First-principles data

With DFT (r2SCAN), we obtain for CaYIrO6 (P-31c) a ρλ figure of merit along the worst transport axis of 78.0 ×10⁻¹⁶ Ω m² and a transport spin polarisation of 100 %.

Calculations on rhombohedral Ag17 Ba1 Ca1 (R3m) with DFT (r2SCAN) yield a ρλ figure of merit along the worst transport axis of 21.5 ×10⁻¹⁶ Ω m².